DFT results

* C₅HfNb₃W (R3m), zirconium incorporated on the hafnium sublattice, 1 of 4 replaced: r2SCAN-L (remark: doubtful: it includes the strain energy of another functional's geometry) ΔE_sub 0.17 eV
* Al₅Ni₄Ru (P4/mmm), (110) surface, 8.2 Å thick: DFT-HSE06 calculated band gap 0.00 eV